Calculated properties

monoclinic copper niobium oxide CuNbO3 in #14 / HLE16 / median of the optical transition energies: 3.501 eV